Calculated properties

crystal	space group	system	method	remark	result
TS2 of aqueous F⁻ etching of the Si-N bond in SiF3-NHSi(OH)3, a silicon nitride cluster	-	3 further explicit waters, etchant at 1 mol/L, associative path; at this point: Si-O forms	B3LYP-D4/C-PCM	-	Si-N bond distance (bond to the leaving group) 1.776 angstrom; absolute value of the imaginary frequency 89 cm⁻¹; Si···O distance for the bond being formed 2.580 angstrom; ∠(incoming group···central atom–leaving group) 82 degrees
anatase-phase TiO<sub>2</sub> with 1 Ti replaced by Sb and 1 O replaced by N in a cell of 16 formula units	-	lowest-energy configuration found, zero stress, space group Pm, axes of the ideal anatase cell with a ≤ b	PBEsol	the same calculation in r2SCAN+rVV10 missed its lab check	soft TO mode frequency for E ∥ a 238 cm⁻¹; soft-mode frequency along the b axis 235 cm⁻¹; frequency of the soft mode polarized along c 311 cm⁻¹; Δε<sub>soft</sub>/ε<sub>ion</sub> along a 0.60; fraction of the b-axis ionic permittivity due to the soft mode 0.63; soft-mode fraction of the ionic dielectric tensor component ε<sub>ion</sub>,cc 0.15
monoclinic HfO<sub>2</sub>	P2<sub>1</sub>/c, No. 14	In substituting for Hf complexed with a vacancy on the O sublattice, most stable configuration of each charge state	DD-r²SCAN	not checked against measurements	relaxation volume ΔV<sub>rel</sub> of the -1 charge state, Fermi energy at the valence band edge 1.3 Å³; Ω<sub>rel</sub> for q = -1 with E<sub>F</sub> at the conduction-band minimum 0.0 Å³; ∂E^f/∂ε<sub>biax</sub>, (001) plane, tensile ε > 0, q = -1, E<sub>F</sub> = VBM -3 meV/%; rate of change of formation energy with axial tensile strain, stress applied along [100] only, charge -1, electron chemical potential at the valence band maximum -17 meV/%
a single B adatom on Ni(100)	-	-	transition-state theory on r²SCAN+rVV10	this method missed its lab check on barriers; the prefactor is assumed, and may be tenfold off	jump rate per path along the easiest diffusion direction at 25 °C 1.8e-05 s⁻¹; jump rate per path along the easiest diffusion direction at 100 °C 0.077 s⁻¹; jump rate per path along the easiest diffusion direction at 250 °C 1100 s⁻¹; jump rate per path along the easiest diffusion direction at 400 °C 240000 s⁻¹
third intermediate in the aqueous cleavage of the Si-O bond of Si(NH2)3-OSiH3 (a cluster model of silicon oxynitride) by HF with H3PO4	-	3 further explicit waters, etchant at 1 mol/L, its parts already together, associative path; at this point: adduct	B3LYP-D4/C-PCM	-	Si-O bond distance (bond to the leaving group) 1.612 angstrom; silicon–fluorine distance in the new bond 1.620 angstrom; angle between the newly bound group and the leaving group at the reaction center 122 degrees
amorphous sp² network of BN	-	reaction B-N + HBr → B-Br + H-N of one molecule with one B-N bond, final state of the reaction at one typical site: 1.48 Å bond, attacked B with 3 N neighbors, leaving N with 3 B neighbors, angles to the bond 105° and 108°	r²SCAN+rVV10	the glass is a bond-switching model	Bader atomic charge Q of the attacked boron centre 1.98 e; partial charge (Bader) on the leaving N -1.95 e; partial charge (Bader) on the molecule's Br -0.50 e; net Bader charge on the transferring H 0.43 e
AlN	-	Na substituting for Al, charge +1, spin 3/2, about C3v symmetry, nucleus: Al with 4 N at 1.86 to 1.90 Å, 3.22 Å from the atom with the most spin, mean of 3 alike	HSE06	the isotropic part lacks core polarization	smallest-magnitude principal component of A(²⁷Al) -3.29 MHz; principal ²⁷Al hyperfine coupling of second-largest magnitude -3.79 MHz; largest-magnitude principal value of the ²⁷Al hyperfine tensor -4.09 MHz
Sc-doped tetragonal (P42/nmc) Hf<sub>0.5</sub>Zr<sub>0.5</sub>O<sub>2</sub> with Sc on 12.5% of cation sites and compensating vacancies on 3.12% of O sites	-	in-plane lattice fixed to the polar phase's (111) plane at -2% biaxial strain, most stable orientation of this phase, one Hf<sub>14</sub>Zr<sub>14</sub>Sc<sub>4</sub>O<sub>62</sub> special quasirandom structure	r2SCAN	the same calculation in r2SCAN+rVV10 missed its lab check; the polar phase is strongly distorted; the tetragonal cell has distorted in this method	relative energy with respect to the ferroelectric Pca2_1 film -4.5 meV per formula unit
isolated slab with 6 metal-atom layers built from bulk ferroelectric Pca21 ZrO<sub>2</sub> in the (111) orientation	-	polar axis [001], adsorbed species: OH⁻ (positive face) and H⁺ (negative face), 1 each per 46 Å²	r²SCAN+rVV10	not checked against measurements	relative change in interlayer spacing from the bulk value for cation layers 1 and 2 (layer 1 at the positive face of the polarisation) 0.3 %; relative change in interlayer spacing from the bulk value for cation layers 2 and 3 (layer 1 at the positive face of the polarisation) -0.3 %; relative change in interlayer spacing from the bulk value for cation layers 3 and 4 (layer 1 at the positive face of the polarisation) -0.1 %; relative change in interlayer spacing from the bulk value for cation layers 4 and 5 (layer 1 at the positive face of the polarisation) 0.1 %; relative change in interlayer spacing from the bulk value for cation layers 5 and 6 (layer 1 at the positive face of the polarisation) -0.4 %
the reaction Ni(CH2CHCH2)(Cp)* → Ni(CH2CHCH2)* + (Cp)* on Ni-terminated δ-Ni2Si(100) (axes b < a < c) precovered with 5.7 CH3 per nm²	-	1.05 nm² cell	r²SCAN+rVV10//rev-vdW-DF2	the same calculation in rev-vdW-DF2 missed its lab check on clean surfaces' barriers; the layer rearranges into a higher form than its reference, and a lower one may exist; any barrier to entering the layer is left out; no saddle, and the path may rise further	maximum energy along the proposed reaction path, relative to the gas-phase reactant 0.08 eV
non-crystalline In-Ga oxide of metal composition In:Ga = 1:5	-	O atom (bonded to 3 Ga; to 1 In and 2 Ga without the defect; 3.33 Å from the defect) at an O vacancy (charge +2; the missing O was bonded to 1 In and 2 Ga; nearest metals Ga at 2.1 Å, Ga at 2.3 Å, In at 2.4 Å, Ga at 3.1 Å and Ga at 3.2 Å)	HSE06 on r²SCAN geometries	such values missed their lab check; a learned potential made the glass; includes a lasting rearrangement of the glass	¹⁷O quadrupole coupling constant (C_Q) 4.26 MHz
GaN	-	Cd substituting for Ga complexed with F substituting for N, charge 0, spin 1/2, about C1 symmetry, nucleus: F with 2 Ga at 1.96 Å and 1 Cd at 2.36 Å, part of the defect, 2.48 Å from the atom with the most spin	r²SCAN on HSE06 geometries	this charge is never the stable one; in a test radical the isotropic part was over 25% off the all-electron value	isotropic ¹⁹F hyperfine coupling constant 1436 MHz; ¹⁹F dipolar hyperfine coupling T (A∥ = A<sub>iso</sub> + 2T) 85.7 MHz
paired Mn_W and O_Se substitutionals at adjacent sites in free-standing monolayer 2H-WSe<sub>2</sub>	-	-	rev-vdW-DF2	-	equilibrium charge state at midgap 0.00 e
gaseous RhClBr2	-	name: dibromochlororhodium	binary-encounter-Bethe (BEB) theory on G0W0 levels//ωB97X-D3(BJ)	not checked against measurements; a ground state's spin is unsure	total electron impact ionisation cross-section at 70 eV 17.6 Å²; total electron impact ionisation cross-section at 100 eV 16.9 Å²; total electron impact ionisation cross-section at 200 eV 13.2 Å²; total electron impact ionisation cross-section at 500 eV 7.63 Å²; total electron impact ionisation cross-section at 1000 eV 4.59 Å²
uncovered (110) face of molybdenum	-	C atom (bonded to H and 2 C, and to Mo of the surface; one of 2 alike) of intact adsorbed CpH, θ = 0.89 nm⁻²	RPBE ΔSCF on r²SCAN+rVV10 geometries	its lab check passed, but had no case like this	C 1s binding energy (referenced to the Fermi level, calibrated to one measured line) 284.44 eV
CH<sub>2</sub>CHCH<sub>2</sub>* → CH<sub>2</sub>CHCH* + H* on N/Ti-terminated TiN(100)	-	-	RPBE//rev-vdW-DF2	not checked against measurements	energy change of the surface reaction, each species adsorbed on its own 1.57 eV
reaction Ir(C2H4)2(acac)(g) → Ir(s) + 13/4 C2H4(g) + 2 CO(g) + 1/2 CH4(g)	-	acac: acetylacetonate	CCSD(T) with measured sublimation enthalpies	-	heat of reaction at 298 K (ΔH) 1.63 eV
OZn	-	Pt substituting for Zn, charge -1, spin 1/2, about Cs symmetry, nucleus: Zn with 4 O at 1.96 to 1.97 Å, 5.02 Å from the atom with the most spin	HSE06	the isotropic part lacks core polarization	a<sub>iso</sub>(⁶⁷Zn) 6.45 MHz; axial hyperfine parameter b(⁶⁷Zn) (where A∥ = a + 2b) 0.51 MHz
non-crystalline In-Zn oxide of metal composition In:Zn = 2:1	-	In atom (with a share of the trapped electrons; neighbours O at 2.13, 2.27, 2.28, 2.34 and 2.43 Å; nearest metal In at 2.88 Å; 1.66 Å from the defect) at an O vacancy (charge 0; the missing O was bonded to 3 In; nearest metals In at 1.3 Å, In at 1.7 Å, In at 3.4 Å, Zn at 3.5 Å and In at 3.5 Å)	r2SCAN	not checked against measurements; a learned potential made the glass; the structure isn't a minimum in HSE06; it may ionize in a larger cell; includes a lasting rearrangement of the glass; with the core hole its sign may differ	initial-state In 1s core-level shift (CLS) from the mean In binding energy in the defect-free film 0.04 eV; ΔE<sub>B</sub>(In 1s, initial state) with respect to the same site in the defect-free cell 0.12 eV
Al(CH<sub>2</sub>CHCH<sub>2</sub>)(CH<sub>3</sub>)<sub>2</sub>(ads) → Al(CH<sub>2</sub>CHCH<sub>2</sub>)(CH<sub>3</sub>)(ads) + CH<sub>3</sub>(ads) on NiAl(100) with Al termination	-	-	rev-vdW-DF2	this method puts whole depositions too far uphill	energy change of the surface reaction, each species adsorbed on its own -0.32 eV
Ga<sub>2</sub>O<sub>3</sub> in the amorphous state	-	Ga atom (bonded to 4 O; 3.15 Å from the defect) at an O vacancy (charge +2; the missing O was bonded to 2 Ga; nearest metals Ga at 2.5 Å, Ga at 2.9 Å, Ga at 3.2 Å, Ga at 3.4 Å and Ga at 3.6 Å)	r2SCAN	not checked against measurements; a learned potential made the glass; includes a lasting rearrangement of the glass; without the cell's charged background, about 0.2 eV higher per unit of positive charge; with the core hole its sign may differ	initial-state Ga 1s core-level shift (CLS) from the mean Ga binding energy in the defect-free film -0.17 eV; ΔE<sub>B</sub>(Ga 1s, initial state) with respect to the same site in the defect-free cell 0.03 eV
Ba-site co-substituted BaZrO<sub>3</sub> perovskite (1 La + 1 Li, 8-f.u. cell)	-	Pm-symmetry configuration, lowest in energy of those found, stress σ = 0, pseudocubic directions with c ≥ b ≥ a	r²SCAN+rVV10	not checked against measurements	lattice constant a 4.158 angstrom; b-axis lattice constant 4.160 angstrom; length of lattice vector c 4.181 angstrom; formula unit volume V<sub>fu</sub> 72.33 Å³; average M–X–M angle between connected octahedra 166.6 degrees
RhSi	Pnma, No. 62	interstitial Co atom	RPBE on r²SCAN geometries	not checked against measurements	solution energy of Co relative to bulk Co 1.57 eV
4H-CSi	-	vanadium substituting for Si complexed with an interstitial F atom, 4H polytype, charge -2, spin 1, on the hexagonal site of Si, about Cs symmetry, nucleus: F with 2 Si at 1.86 Å and 1 V at 1.92 Å, part of the defect, 1.92 Å from the atom with the most spin	r²SCAN on HSE06 geometries	-	Voronoi spin population of the atom 0.035 electrons
cleavage of SiH<sub>3</sub>Cl* into SiH<sub>3</sub>* and Cl* on CoSi(100) with Co/Si termination and 1.9 preadsorbed EtCp per nm²	-	A = 1.56 nm²	rev-vdW-DF2	this method missed its lab check on clean surfaces' barriers	E<sub>a</sub>,rev (from separately adsorbed products) 0.57 eV; saddle-point energy with respect to the gaseous reactant -1.28 eV
amorphous SiO<sub>2</sub> with 1.4 free OH per nm²	-	ligand transfer O* + SiF4 → O-SiF3* + F*, which hands F to a top Si atom (originally bonded to 4 O), cell area 1.45 nm²	rev-vdW-DF2//r²SCAN+rVV10	not checked against measurements; one patch of a glass that a learned potential made; the site is in a strained three-membered ring; the surface is metastable, as it has a lower form	E<sub>ads</sub> before reaction (negative = bound) -0.33 eV; energy of the product relative to the separated reactants -1.58 eV
BeTe	F-43m, No. 216	fully relaxed (111)[11-2] shear deformation	HSE06 on r²SCAN geometries	the same calculation in r2SCAN missed its lab check; another distortion may set in much earlier	ideal shear strength τ<sub>max</sub> (estimated at the strain where the r2SCAN stress peaks) 7.21 GPa
gaseous InMeBr	-	name: bromo(methyl)indium	G0W0@ωB97X-D3(BJ)//ωB97X-D3(BJ)	not checked against measurements	ionisation energy of occupied level 1, counted from the highest, degenerate levels grouped 7.9 eV; ionisation energy of occupied level 2, counted from the highest, degenerate levels grouped 9.9 eV; ionisation energy of occupied level 3, counted from the highest, degenerate levels grouped 10.2 eV; ionisation energy of occupied level 4, counted from the highest, degenerate levels grouped 10.2 eV; ionisation energy of occupied level 5, counted from the highest, degenerate levels grouped 10.8 eV; ionisation energy of occupied level 6, counted from the highest, degenerate levels grouped 12.9 eV
amorphous Al<sub>2</sub>O<sub>3</sub> surface model (OH coverage = 7.2 nm⁻²)	-	those unreacted O-H bonds that were held in place (7 per cell) around the step O-H* + SiMe3(NMe2) → O-SiMe3* + HNMe2, simulation cell of 1.1 nm²	finite-field PBEsol	not checked against measurements; one small patch, and a learned potential made the glass; each bond is taken as a local mode	total stretching-mode intensity I<sub>IR</sub> before the reaction step (surface-normal field) 277 km/mol
the gas-phase reaction MoCp2 + Si(OH)2(OSiH3)2 → MoH(OSi(OH)(OSiH3)2)Cp2	-	second reactant: a molecular model of a geminal silanol; surface modeled: silica	PBE0-D3(BJ)//ωB97X-D3(BJ)	not checked against measurements	enthalpy barrier at 298 K with respect to the free reactants on the triplet potential energy surface 68.2 kJ/mol
V_O near the a-Al<sub>2</sub>O<sub>3</sub>/β-Ga<sub>2</sub>O<sub>3</sub>(-201) interface	-	site in the amorphous Al<sub>2</sub>O<sub>3</sub> film, 3.1 Å off interface 1, CN = 3 (Al)	TASK	one site in one model; a lower structure may be missing; the same calculation in HSE06 missed its lab check	ε(+2/0) − E<sub>VBM</sub>(β-Ga<sub>2</sub>O<sub>3</sub>) 4.21 eV
H interstitial near the interface of SiO<sub>2</sub> on the (0001) and (000-1) faces of 4H-SiC, model 3	-	2.3 Å into the 4H-SiC from interface 2, the C face, (000-1), of 4H-SiC against SiO2, bonded to 1 C at charge +1, bonded to 3 Si at charge -1	r2SCAN	one site in one model; a metastable level in HSE06; the same calculation in HSE06 missed its lab check	position of the +1/0 charge transition level relative to the valence-band maximum of 4H-SiC 2.28 eV